Simulation summary

DFT-HSE06 run on magnesia [Fm-3m], (Li(Mg)–B(Mg)) defect complex, charge +1, spin 1/2, about Cs symmetry, nucleus: B with 3 O at 1.39 to 1.42 Å, 2 Mg at 2.41 Å and 1 Li at 2.44 Å, part of the defect, 2.79 Å from the atom with the most spin (remark: HSE06, which gave the structure, may spread the hole too far; in a test radical the isotropic part was over 25% off the all-electron value) finished: boron-11 hyperfine tensor eigenvalue closest to zero = -0.81 MHz, middle ¹¹B hyperfine tensor eigenvalue (ordered by magnitude) = -1.17 MHz, largest-magnitude principal value of the ¹¹B hyperfine tensor = 1.69 MHz, part of the ¹¹B hyperfine constant a_iso due to core-electron spin polarization = 0.12 MHz
r²SCAN + spin-orbit coupling + Boltzmann transport with a constant mean free path run on Ta4Pd3Te16 [C2/m], relaxed using the r2SCAN functional, b the shortest axis and a the longest (remark: the same calculation in r2SCAN missed its lab check; without dispersion, so weakly bound layers or chains may lie too far apart; the mean Hall coefficient's sign depends on the scattering that is assumed; may not be converged; so anisotropic that a polycrystal's value can lie far from the mean) finished: ordinary Hall effect (OHE) coefficient averaged over orientations at 295 K (weak field, negative for electrons) = 3.32 ×10⁻¹⁰ m³/C
DFT-HSE06 run on hexagonal lanthanum(III) oxide, (O(i)–Ge(La)) defect complex, charge 0, spin 1/2, about C1 symmetry, nucleus: O with 4 La at 2.31 to 2.62 Å, part of the defect, 5.65 Å from the atom with the most spin (remark: this charge is never the stable one) finished: ¹⁷O principal hyperfine coupling constant (smallest in magnitude) = 0.07 MHz, oxygen-17 hyperfine interaction tensor eigenvalue with the middle absolute value = 0.09 MHz, ¹⁷O principal hyperfine coupling constant (largest in magnitude) = -0.10 MHz, core spin-polarisation contribution to A_iso(¹⁷O) = 0.00 MHz
DFT-r2SCAN run on Be-doped Σ3 (112)[1-10] symmetric tilt grain boundary in bcc Mo, lowest-energy interstitial site, one solute atom per 0.73 nm² (remark: this method missed its lab check) finished: segregation energy relative to a substitutional site in bulk Mo (negative = favorable segregation) = 1.72 eV
RPBE run on individual Pb atom on the (111) surface of Au (remark: the same calculation in r2SCAN+rVV10 missed its lab check on metal adatoms) finished: adatom binding energy relative to the free atom (negative = bound) = -2.772 eV
rev-vdW-DF2 run on antiparallel bilayer of GaSe-type AlS on HfS2 in AbC CbbC stacking, site letters run upward, cations lowercase and anions uppercase, layers constrained to equal in-plane lattice constants (remark: not checked against measurements) finished: energy relative to AbC AccA stacking = 65.84 meV per unit cell, d_int (distance between the layers' facing atomic planes) = 3.591 angstrom, potential step (top vacuum minus bottom vacuum) = 151.7 mV
r²SCAN with HSE06 band edges + a polaron self-interaction correction run on cubic BAs [F-43m], Rh on B's site (remark: less sure for a partly filled d or f shell; may be too deep) finished: (+1/0) donor level above the valence band = 0.76 eV, (+1/0) donor level below the conduction band = 1.07 eV
rev-vdW-DF2 run on reaction RhF6* → RhF5* + F* on Si-terminated MnP-type RhSi(011) (axes b < a < c) precovered with 12.6 H per nm², supercell area of 1.58 nm² (remark: this method missed its lab check on clean surfaces' barriers; any barrier to entering the layer is left out) finished: transition-state energy referenced to the vapour-phase reactant = -5.15 eV
PBE0-D3(BJ)/SMD//B3LYP-D4 run on oxidation of the Si–Ge bond in SiGe (modeled by the cluster Si(GeH3)2(OH)-GeH3) by H2O2 combined with NH3 in aqueous solution, 3 additional explicit water molecules, 1 M preassociated etchant, stepwise oxidation (remark: this method missed its lab check) finished: G_rel of the reactant complex (RC) at 25 °C, with the infinitely separated reactants set to zero = 9.4 kJ/mol, activation free energy from the separated reactants to the first transition state (Si–O bond formation) at 25 °C = 71.7 kJ/mol, ΔG(INT) vs. separated reactants (adduct, 25 °C) = 34.5 kJ/mol, TS2 free energy at 25 °C referenced to infinitely separated reactants (Ge-O bond making, Si-Ge and O-O bond breaking, H transfer) = 48.1 kJ/mol, Gibbs free energy of the product complex relative to the separated reactants at 25 °C = -413.6 kJ/mol
r²SCAN on r²SCAN+rVV10 geometries run on hydroxylated (0001) slab of wurtzite ZnO (bridging OH: 5.6 nm⁻²), surface O atom (bonded to H and Zn, and to Si of the adsorbate; donating an H bond to O; 0.7 Å above the adsorbate-free surface's top heavy atom) beside intact adsorbed SiH4, adsorbed at an areal density of 0.92/nm² (remark: the slab has an unscreened polarization field; at best metastable, as a reacted form is lower; a bond of the surface opens) finished: Bader charge on O in the ground state = -1.48 e, Bader charge on O in the core-hole state, including the charge of the hole = -0.90 e
DFT-HSE06 run on O vacancy with 2 N in place of 2 O beside it near the interface of amorphous HfO2 on amorphous InGaZn4O7, at a depth of 0.6 Å in amorphous InGaZn4O7 from interface 1 (remark: one site in one model) finished: M_tot (spin) for charge state +5 = 3 μ_B, maximum on-site spin moment from Hirshfeld partitioning, on N, charge state +5 = 1.17 μ_B
DFT-HSE06 run on rutile stannic oxide [P4_2/mnm], S(O) center, total magnetization (μB): 1 for q = +5, 0 for q = +4 (remark: one charge is never the lowest (negative U); the same atoms are lower as another defect; it has rearranged away from the named sites; an unsure charge correction; such barriers missed their lab check, and real ones can be far lower) finished: Marcus barrier height for electron trapping at the defect with charge +5 = 0.08 eV, classical hole-capture energy barrier from the crossing of the configuration-coordinate curves, initial charge +4 = 0.14 eV, Marcus-theory energy barrier to hole capture, initial charge +4 = 0.12 eV